First-principles data

* SrTe [P6$_{3}$/mmc, no. 194], (10$\bar{1}$0)-oriented surface, 11.9 Å film: optPBE-vdW (remark: doubtful: it includes the strain energy of another functional's geometry) E$_{surf}$ 0.58 J/m²
* half-Heusler ZrNiBi, (110)-oriented surface, 6.6 Å film: r2SCAN E$_{surf}$ 0.98 J/m²
* Ni$_{2}$AgAl$_{3}$ [P4/mmm, no. 123], (110)-oriented surface, 4.1 Å film: r2SCAN E$_{surf}$ 1.48 J/m²
* BaScP [P4/nmm, no. 129], (101)-oriented surface, 7.8 Å film: PET-MAD-S 1.6 (machine-learned potential) E$_{surf}$ 0.90 J/m²
* CaBi$_{2}$O$_{4}$ [C2/m, no. 12], (001)-oriented surface, 18.3 Å film: WC (remark: doubtful: it includes the strain energy of another functional's geometry) E$_{surf}$ 0.33 J/m²
* InAu$_{5}$Sb$_{2}$ [P2$_{1}$/m, no. 11], (100)-oriented surface, 9.7 Å film: PBEsol E$_{surf}$ 0.49 J/m²
* YP$_{5}$ [P2$_{1}$/m, no. 11], (001)-oriented surface, 5.2 Å film: r²SCAN+rVV10 E$_{surf}$ 1.18 J/m²
* ScNb$_{2}$O$_{6}$ [P2$_{1}$/c, no. 14], (001)-oriented surface, 11.3 Å film: r2SCAN E$_{surf}$ 0.93 J/m²
* Ir$_{5}$Rh$_{4}$Co [P4/mmm, no. 123], (101)-oriented surface, 10.6 Å film: PBEsol E$_{surf}$ 3.02 J/m²
* Ca$_{2}$ZnNAs [P2$_{1}$/m, no. 11], (010)-oriented surface, 7.6 Å film: r2SCAN E$_{surf}$ 1.06 J/m²
* CaLaS$_{2}$ [P4/mmm, no. 123], (110)-oriented surface, 14.3 Å film: r2SCAN E$_{surf}$ 0.61 J/m²
* Ti3Mo2Al [P4/mmm], (110) surface, 9.1 Å film: optB88-vdW (remark: doubtful: it includes the strain energy of another functional's geometry) E$_{surf}$ 2.27 J/m²
* RuCo$_{5}$Al$_{6}$ [Cmmm, no. 65], (010)-oriented surface, 6.0 Å film: PBEsol E$_{surf}$ 2.60 J/m²
* Mo2N3 [Cm], (010) surface, 17.1 Å film: vdW-DF2 (remark: doubtful: it includes the strain energy of another functional's geometry) E$_{surf}$ 2.06 J/m²
* Pd3CuIn2 [P4/mmm], (110) surface, 4.6 Å film: HSE12s (remark: doubtful: it includes the strain energy of another functional's geometry) E$_{surf}$ 0.94 J/m²
* ZrTiSi$_{4}$ [P$\bar{1}$, no. 2], (010)-oriented surface, 15.1 Å film: PBEsol E$_{surf}$ 1.83 J/m²